DFT-PBEsol predicts that MgAgCu2 in P4/mmm (on the lattice of MgRhCu2) has a resistivity at 300 K of 3 μΩ cm.
DFT-PBEsol gives tetragonal Y2PdRh in #123 a resistivity at 300 K of 11 μΩ cm.
DFT-PBEsol gives trigonal LiYAl4 in #164 a resistivity at 300 K of 35 μΩ cm.
DFT-PBEsol predicts that TaZr3Mo3Al in R3 (remark: doubtful) has a resistivity at 300 K of 129 μΩ cm.
DFT-PBEsol predicts that tetragonal Zr2WMo in #99 has a resistivity at 300 K of 21 μΩ cm.
DFT-PBEsol predicts that Ta2NiAl3 in R-3m has a resistivity at 300 K of 23 μΩ cm.
DFT-r2SCAN predicts that tetragonal Zr2MoIn in #123 has a resistivity at 300 K of 36 μΩ cm.
DFT-PBEsol predicts that tetragonal MgTaGe in #129 has a resistivity at 300 K of 21 μΩ cm.
DFT-r2SCAN gives cubic Hf2LiGa in #225 a resistivity at 300 K of 28 μΩ cm.
Experiment gives unstrained Mo (Im-3m) a resistivity of 5.03 μΩ cm (near 273 K (temperature printed as 237 K)). DFT-PBEsol gives Mo in Im-3m (+0.8% biaxial strain in the (110) plane) a resistivity at 300 K of 5 μΩ cm.
DFT-PBEsol predicts that trigonal HfMo3C2N2 in #164 (lattice fixed to that of NbMo3C2N2) has a resistivity at 300 K of 52 μΩ cm.
DFT-r2SCAN gives hexagonal HfZr2 in #191 a resistivity at 300 K of 33 μΩ cm.
DFT-r2SCAN gives RuRh7 in Fm-3m (on the lattice of RuPt7) a resistivity at 300 K of 13 μΩ cm.
DFT-PBEsol predicts that tetragonal Cu2As in #129 has a resistivity at 300 K of 13 μΩ cm.
DFT-r2SCAN gives tetragonal BaTaRuAs2 in #119 a resistivity at 300 K of 88 μΩ cm.
DFT-r2SCAN gives trigonal LuZr3Al8 in #156 a resistivity at 300 K of 31 μΩ cm.
DFT-r2SCAN predicts that trigonal SrLaIr in #156 has a resistivity at 300 K of 44 μΩ cm.
DFT-r2SCAN gives nisbite (nickel diantimonide) a resistivity at 300 K of 14 μΩ cm.
DFT-PBEsol gives NbPdZn2 in P4/mmm (remark: doubtful: it relaxed to a cell whose proportions differ from the given one's by over 8%) a resistivity at 300 K of 14 μΩ cm.
In experiments on unstrained V2AlC (211 MAX phase, P63/mmc), the resistivity is 25 μΩ cm (300 K). DFT-r2SCAN gives vanadium aluminium carbide MAX phase ((10-10) plane strained biaxially by -1%) a resistivity at 300 K of 18 μΩ cm.
DFT-PBEsol gives trigonal TaNbSi3C5 in #156 (at p = 1.5 GPa) a resistivity at 300 K of 142 μΩ cm.
In experiments on Cu0.75Ni0.25 (alloy, Fm-3m), the resistivity is 30.6 μΩ cm (polycrystal, 293 K, annealed, nominal composition). DFT-PBEsol gives NiCu3 in Pmmm a resistivity at 300 K of 3 μΩ cm.
DFT-r2SCAN gives tetragonal Nb5Ru in #123 a resistivity at 300 K of 13 μΩ cm.
DFT-PBEsol gives cubic Mg3Ca in #225 a resistivity at 300 K of 13 μΩ cm.
DFT-PBEsol predicts that cubic CuZnGe in #216 (lattice fixed to that of AuZnGe) has a resistivity at 300 K of 16 μΩ cm.
DFT-r2SCAN gives tetragonal TaIr2In in #139 a resistivity at 300 K of 23 μΩ cm.
DFT-r2SCAN predicts that tetragonal ZrRu4Ga3 in #123 has a resistivity at 300 K of 19 μΩ cm.
DFT-PBEsol gives orthorhombic Ca2Pd2In in #71 (lattice fixed to that of Ca2Pd2Ag) a resistivity at 300 K of 12 μΩ cm.
DFT-PBEsol predicts that orthorhombic TaNb2Al9 in #69 (remark: doubtful) has a resistivity at 300 K of 24 μΩ cm.
DFT-r2SCAN gives orthorhombic Ti2NbIr in #40 a resistivity at 300 K of 87 μΩ cm.
DFT-r2SCAN predicts that Sr2IrZn in R3m has a resistivity at 300 K of 22 μΩ cm.
DFT-PBEsol predicts that hexagonal Sc3ZnGa3Ge2 in #189 has a resistivity at 300 K of 47 μΩ cm.